First-principles data

layered hexagonal AlN (flatness imposed) with an As content of 2.08% on the anion sublattice, stress-free, Al48N47As cell; r2SCAN+rVV10; crystal volume per cation-sublattice site: 19.82 Å³; c-to-a ratio: 1.267